First-principles data

formula	system	functional	remark	result
pristine Ru(0001)	S atom (in CH3O2S; bonded to 2 O and C, and to Ru of the surface) of reacted MeSO3H (split into CH3O2S (on Ru) and OH (on Ru)), surface concentration Γ = 0.99 nm⁻²	r2SCAN ΔSCF on r2SCAN+rVV10 geometries	its lab check passed, but had no case like this; other products may be lower	S 2p3/2 BE (vs. E_F, one-point calibration to experiment) 166.25 eV
bare RuAl (110) substrate	S atom (bonded to 2 C, and to Ru and Al of the surface) of intact adsorbed thiophene, surface concentration Γ = 1.00 nm⁻²	RPBE ΔSCF on r2SCAN+rVV10 geometries	its lab check passed, but had no case like this; at best metastable, as a reacted form is lower	S 2p3/2 BE (vs. E_F, one-point calibration to experiment) 163.14 eV
crystalline Si(001) with a nitrided SiO2 overlayer	added S atom (bonded to 2 Si at 2.10 Å with an angle of 108°; 2.1 Å into the amorphous SiO2 from the interface) at an N dangling bond (backed by two Si) with S in place of the N (charge 0; 2.1 Å into the amorphous SiO2 from the interface) in a stack	PBEsol ΔSCF on HSE06 geometries	atoms' shifts narrowly missed their lab check; one small model of the interface	E_VBM(Si) − E_CL(S 2p3/2), calibrated to one experimental line 162.36 eV
bare Co(0001)	S atom (bonded to H and C, and to 2 Co of the surface) of intact adsorbed MeSH, coverage 1.19 per nm²	RPBE ΔSCF on r2SCAN+rVV10 geometries	its lab check passed, but had no case like this; at best metastable, as a reacted form is lower	S 2p3/2 BE (vs. E_F, one-point calibration to experiment) 163.92 eV
clean α-Al2O3(0001) slab	S atom (bonded to 2 C) of intact adsorbed thiophene, surface concentration Γ = 0.73 nm⁻²	HSE06 ΔSCF on r2SCAN+rVV10 geometries	its lab check passed, but had no case like this	E_B(S 2p3/2) (adsorbate-free surface E_vac = 0, calibrated to one experimental line) 170.00 eV
Ir(111)-(2×2)-O (θ = 1/4, fcc sites)	S atom (bonded to H and C, and to Ir of the surface) of intact adsorbed MeSH, surface concentration Γ = 0.98 nm⁻²	r2SCAN ΔSCF on r2SCAN+rVV10 geometries	its lab check passed, but had no case like this	S 2p3/2 BE (vs. E_F, one-point calibration to experiment) 163.62 eV
bare NiSi(010), in the setting Pnma, whose b is the shortest axis	S atom (bonded to 2 C, and to Si of the surface) of intact adsorbed thiophene, coverage 0.89 per nm²	r2SCAN ΔSCF on r2SCAN+rVV10 geometries	its lab check passed, but had no case like this; the thin slab distorts; the surface is metastable, as it has a lower form	S 2p3/2 BE (vs. E_F, one-point calibration to experiment) 163.62 eV
OH-terminated β-Ga2O3(010) with 5.8 terminal and 5.8 bridging hydroxyls per nm²	S atom (in C2H5S; bonded to C, and to Ga of the surface; accepting an H bond from O) of the adsorbed product of the step OH* + EtSH → SEt* + H2O, surface concentration Γ = 0.73 nm⁻²	r2SCAN ΔSCF on r2SCAN+rVV10 geometries	its lab check passed, but had no case like this; the product may have lower forms	E_B(S 2p3/2) (adsorbate-free surface E_vac = 0, calibrated to one experimental line) 166.82 eV